Simulation summary

Q: What does optB86b-vdW on r2SCAN geometries give for Mn on Ir's site in IrSi (Pnma) (rich limits set by the pure elements or spontaneous vacancies, ignoring other compounds) (remark: not checked against measurements)?
A: The dissolution energy of Mn from bulk Mn (Ir-rich) is 0.57 eV and the dissolution energy of Mn from bulk Mn (Si-rich) is -0.72 eV.

Task: estimate the dielectric-dependent r2SCAN hybrid on r2SCAN geometries result for Ti on Al's site at the threading screw (c-type) dislocation in AlN (P63mc) (Burgers vector [0001], line along [0001], lowest core structure found, one defect per 10.0 Å of line) (remark: the same calculation in r2SCAN missed its lab check in Si).
Answer: defect–dislocation interaction energy at EF = Eg/2 above the VBM, attraction counted as positive, charge 0 at the core and +1 in bulk 1.49 eV

Task: estimate the rev-vdW-DF2//r2SCAN+rVV10 result for the etch step (*O)SiF3 + H2O(g) → *OH + SiF3(OH)(g) (H2O breaking the last Si-O back bond; once the site has reacted with 2 HF) on α-SiO2 (cristobalite) (101) functionalized with 4.9 NH2 groups per nm² (1.63 nm² surface cell) (remark: not checked against measurements; a better way to the gas may need less; the surface is metastable, as it has a lower form).
Answer: desorption energy of the gas-phase product 0.77 eV

Task: estimate the rev-vdW-DF2 result for the reaction TaH3Cp2(g) + Si2H6(g) → TaSi2(s) + 2 CpH(g) + 7/2 H2(g) (remark: this method missed its lab check, putting depositions too far uphill).
Answer: electronic energy change of the reaction, ΔE -0.78 eV, ΔG_rxn (200 °C, each gas at 1 bar) -2.88 eV, ΔG_rxn (300 °C, each gas at 1 bar) -3.30 eV and ΔG_rxn (400 °C, each gas at 1 bar) -3.72 eV

Task: estimate the r2SCAN+rVV10 result for a parallel bilayer of CdI2-type CaCl2 sliding from AbC AbC to AbC BcA stacking (stacking sequence read from the bottom up, capital letters denote anions).
Answer: lattice constant (fixed at the monolayer value) 4.075 Å

Q: What does DD-RSH-CAM give for carbon substituting for antimony in ordered Ga0.5Al0.5Sb (No. 115) (ordered alloy) (remark: this method missed its lab check)?
A: The maximum stable charge state, q_max is 0.00 e and the lowest value of q among the stable charge states is -1 e.

Task: estimate the harmonic transition-state theory on r2SCAN+rVV10//rev-vdW-DF2 result for the reaction NiCp(NO)* → Ni(cyclo[CCHCHCHCH])(NO)* + H* on Si-terminated NiSi2(111) precovered with 7.8 H per nm² (1.15 nm² cell) (remark: the same calculation in rev-vdW-DF2 missed its lab check on clean surfaces' barriers; the layer rearranges into a higher form than its reference, and a lower one may exist; the surface itself rearranges; may be too fast, as any rise to the separated fragments isn't counted).
Answer: log10(kf/s⁻¹) at 200 °C -3.4, log10(kf/s⁻¹) at 300 °C -0.6 and log10(kf/s⁻¹) at 400 °C 1.4

Q: What does LDA give for rock salt GaN with Mg on 25% of the cation sites and Ge on 25% of the cation sites (stress-free, one quasi-random Ga24Mg12Ge12N48 cell) (remark: not checked against measurements)?
A: The a-axis lattice constant is 4.197 Å.

Q: What does B3LYP-D4/C-PCM give for the silicon nitride cluster model Si(NH2)2(OH)-NHSiH3 in the second intermediate state of its Si–N bond-breaking reaction with HF in water (1 further explicit water, etchant at 1 mol/L, associative path; at this point: adduct)?
A: The Si(central)–N(leaving) bond length is 2.030 Å, the new Si–F bond length is 1.663 Å and the angle between the newly bound group and the leaving group at the reaction center is 86 deg.

Task: estimate the TASK on r2SCAN+rVV10 geometries result for an orthorhombic (Pca2_1) Hf0.5Zr0.5O2(001) ferroelectric capacitor with W(110) electrodes at zero bias (t = 8 cation layers, ordered alloy, εxx = εyy = -2%, bcc W strained to film, monodomain, abrupt interfaces, P = 0 for cubic fluorite) (remark: the same calculation in r2SCAN+rVV10 missed its lab check; includes any change in the interface's bonding).
Answer: change in electron barrier height on polarisation reversal (pointing away from the electrode minus towards it) -0.43 eV

Q: What does r2SCAN on HSE06 geometries give for fluorine substituting for oxygen paired with aluminum substituting for hafnium in o-HfO2 (No. 29) (charge +1, spin 1/2, on the O site with 3 Hf at a mean 2.10 Å, about C1 symmetry, nucleus: F with 2 Hf at 2.10 to 2.24 Å and 1 Al at 2.32 Å, part of the defect, 2.92 Å from the atom with the most spin) (remark: a lower, rearranged state exists; the electron may be partly the host's own; in a test radical the isotropic part was over 25% off the all-electron value)?
A: The Fermi contact hyperfine constant for ¹⁹F is -8.56 MHz and the anisotropic hf coupling A_aniso of ¹⁹F (A∥ = A_iso + 2A_aniso) is 1.60 MHz.

Task: estimate the G0W0@ωB97X-D3(BJ)//ωB97X-D3(BJ) result for gaseous FeMe2 (name: dimethyliron) (remark: not checked against measurements).
Answer: binding energy of occupied level 7, counted from the highest, with levels of like energy grouped 13.3 eV, binding energy of occupied level 8, counted from the highest, with levels of like energy grouped 13.4 eV, binding energy of occupied level 9, counted from the highest, with levels of like energy grouped 13.7 eV, binding energy of occupied level 10, counted from the highest, with levels of like energy grouped 14.3 eV and binding energy of occupied level 11, counted from the highest, with levels of like energy grouped 21.4 eV

Task: estimate the transition-state theory with Eckart tunneling on r2SCAN-D4//ωB97X-D3(BJ) result for gas-phase ligand exchange between SiBr4 and TiCl4 to form SiBr3Cl and TiBrCl3 (remark: not checked against measurements).
Answer: log₁₀ of the rate coefficient in cm³ molecule⁻¹ s⁻¹ at 100 °C in the high-pressure limit -31.8, log₁₀ of the rate coefficient in cm³ molecule⁻¹ s⁻¹ at 200 °C in the high-pressure limit -28.2, log₁₀ of the rate coefficient in cm³ molecule⁻¹ s⁻¹ at 300 °C in the high-pressure limit -25.8 and log₁₀ of the rate coefficient in cm³ molecule⁻¹ s⁻¹ at 400 °C in the high-pressure limit -24.1

Task: estimate the harmonic transition-state theory on optB88-vdW//rev-vdW-DF2 result for the reaction HCHO* → CH2* + O* on Ru(0001) precovered with 2.9 tmm per nm² (1.02 nm² cell, tmm: trimethylenemethane) (remark: the same calculation in rev-vdW-DF2 missed its lab check on clean surfaces' barriers; any barrier to entering the layer is left out).
Answer: common logarithm of the reaction probability per surface collision from the gas phase at 300 °C, layer blocking not included -5.1

Task: estimate the rev-vdW-DF2 result for an ordered monolayer of the thiol C6HF5S (R-SH → RS* + H*, R = pentafluorophenyl, H* on a surface anion) on pristine (10-10) surface of wurtzite ZnO (molecular coverage 2.98 nm⁻², 1 per periodic cell).
Answer: average number of bonds to the surface 2 per molecule and mean bond length between adsorbate S and surface Zn 2.42 Å

Task: estimate the HSE06 result for fluorine substituting for oxygen paired with aluminum substituting for silicon in Hf1 O4 Si1 (No. 141) (charge -1, spin 1/2, about Cs symmetry, nucleus: O with 1 Si at 1.60 Å and 2 Hf at 2.14 to 2.18 Å, 2.14 Å from the atom with the most spin) (remark: this charge is never the stable one).
Answer: ¹⁷O hyperfine coupling (Axx + Ayy + Azz)/3 8.52 MHz, electron–nuclear dipolar coupling constant T for ¹⁷O (A∥ = A_iso + 2T) -2.17 MHz, spin-up minus spin-down electron count in the atom's Voronoi cell 0.051 electrons, net s-electron spin within the atom's projector augmented-wave sphere -0.001 electrons and l = 1 component of the spin population in the atom's PAW sphere 0.001 electrons